Simulation summary

NbAuIn2 (P4/mmm) | DFT (LDA) | formation energy from the elements: -0.14 eV atom⁻¹
AlCl₅Cs₂ (I4mm, tetragonal) | AM05 | formation energy from the elements: -1.79 eV atom⁻¹
LuPt<sub>2</sub>Al<sub>3</sub> (P6/mmm) | r2SCAN+SOC | formation energy from the elements: -1.03 eV atom⁻¹
Sr<sub>4</sub>Au<sub>4</sub>In<sub>3</sub>Ag (P1) | DFT (LDA) (remark: doubtful: it includes the strain energy of another functional's geometry) | formation energy from the elements: -0.62 eV atom⁻¹
Hf<sub>3</sub>ZrC<sub>2</sub>N<sub>2</sub> (Pmm2) | MACE-MPA-0 (machine-learned potential) | formation energy from the elements: -1.46 eV atom⁻¹
Ba<sub>2</sub>SrS<sub>3</sub> (P-3m1) | MS0 | formation energy from the elements: -2.35 eV atom⁻¹
Pb<sub>2</sub>Sn<sub>2</sub>SeTe<sub>3</sub> (R3m) | DFT-HSE06 (remark: doubtful: it includes the strain energy of another functional's geometry) | formation energy from the elements: -0.39 eV atom⁻¹
Ta<sub>6</sub>Zn<sub>2</sub>GaAl<sub>3</sub> (C2) | DFT-PBEsol | formation energy from the elements: -0.16 eV atom⁻¹
TiGaSi (Cmcm) | DFT-HSE06 | formation energy from the elements: -0.54 eV atom⁻¹
Li<sub>2</sub>ZrO<sub>3</sub> (Cmmm) | WC | formation energy from the elements: -2.89 eV atom⁻¹; vs measured: Li2ZrO3 (C2/c): formation enthalpy -1760.2 kJ/mol (298.15 K)
BaNb<sub>2</sub>O<sub>6</sub> (C2/m) | SevenNet-l3i5 (machine-learned potential) | formation energy from the elements: -2.74 eV atom⁻¹
La<sub>2</sub>Co<sub>2</sub>GeSi (P4mm) | DFT (LDA) (remark: doubtful: it includes the strain energy of another functional's geometry) | formation energy from the elements: -0.68 eV atom⁻¹